Simulation summary

Co2NiAl(100) surface (space group I4/mmm, tetragonal), 3.5 Å thick film
functional: DFT (PBE)
density of states within about 0.2 eV of the Fermi energy: 0.847 states/eV per atom
DOS spin polarization near EF: -49.90 %
largest local magnetic moment (spin contribution): 1.613 μ_B

InGaS2 (space group P-3m1, trigonal), atomically thin sheet, 3-layer slab
functional: rev-vdW-DF2
remark: doubtful
E_vac − E_CBM: 4.8 eV

Li8SiGeO8 (space group Amm2, orthorhombic)
functional: RPBE+D3
remark: doubtful: it includes the strain energy of another functional's geometry
ΔH_mix relative to Li4GeO4 (Cmcm) and Li4SiO4 (Cmcm): 1.336 meV per atom

MoN(11-20) surface (space group P63/mmc, hexagonal), 4.3 Å thick film
functional: vdW-DF-cx
density of states within about 0.2 eV of the Fermi energy: 0.457 states/eV per atom

Te, (0001) slab, ca. 8 Å thick, outermost tellurium exchanged for selenium
functional: DFT (PBE)
work function: 5.0 eV

SnGe4 (space group C2/m, monoclinic), P incorporated on the Ge sublattice (site 1 of 4), 6.25% P-doped
functional: DFT (PBE)
density of states within about 0.4 eV of the Fermi energy: 0.153 states/eV per atom

CdSnS3 (space group R-3, rhombohedral)
functional: DFT (PBE)
unit-cell edge length a: 6.626 Å
c lattice constant: 18.04 Å
crystallographic density Dx: 4.755 g/cm^3
nearest-neighbor distance averaged over all atoms: 2.569 Å
minimum atomic pair distance r_min: 2.567 Å

B20 RuGe (space group P213), (001) surface, 7.3 Å film
functional: DFT-LDA
work function: 4.9 eV

β-CaB2H8 (space group P42/m, tetragonal)
functional: HSE06@PBE
calculated maximum bandgap in the neighbourhood of the Fermi energy: 6.574 eV
calculated highest occupied to lowest unoccupied eigenvalue gap: 6.574 eV

In3P2As (space group P3m1), (11-20) surface, 4.2 Å film
functional: DFT (r2SCAN)
E_vac − E_VBM: 5.5 eV

V2AlC MAX phase (space group P63/mmc, hexagonal), neutral C vacancy defect, supercell of 32 atoms
functional: vdW-DF-cx
density of states within about 0.4 eV of the Fermi energy: 0.606 states/eV per atom

BaCaGa4O8 (space group Imm2, orthorhombic)
functional: DFT (PBEsol)
calculated maximum bandgap in the neighbourhood of the Fermi energy: 3.117 eV
calculated highest occupied to lowest unoccupied eigenvalue gap: 3.117 eV

InAlPSb(11-20) surface (space group R3m, rhombohedral), 10.7 Å thick film
functional: DFT (PBEsol)
E_vac − E_CBM: 4.3 eV

CsKMnH6(110) surface (space group F-43m, cubic), 12.0 Å thick film
functional: DFT (PBEsol)
surface energy: 0.1 J m-2

SnCrO4 (space group Cmmm, orthorhombic)
functional: DFT-LDA
magnetization M: 0.3 μB/atom

Cu2GeSe3(010) surface (space group Cc, monoclinic), 11.9 Å thick film
functional: DFT (PBE)
E_vac − E_VBM: 4.8 eV